Simulation summary

orthorhombic ruthenium monosilicide (RuSi) in Pnma by DFT-r2SCAN -> shear modulus μ 115 GPa, Young's modulus E 297 GPa
rhombohedral Sc₄Mo₃ in R-3 by DFT-r2SCAN -> bulk modulus 95 GPa
CoNi2 in I4/mmm by DFT-r2SCAN -> bulk modulus 224 GPa
tetragonal CdMn₄S₅ in I4/m by DFT-r2SCAN -> direction-averaged CLTE at 300 K (full QHA with r2SCAN) 18.5 10⁻⁶/K, r²SCAN fraction of the positive part of CTE(300 K) compensated by modes with γi < 0 0.00 %, absolute difference between the r2SCAN mean linear thermal expansion coefficient at 300 K and 17 × 10⁻⁶/K 0.2 10⁻⁶/K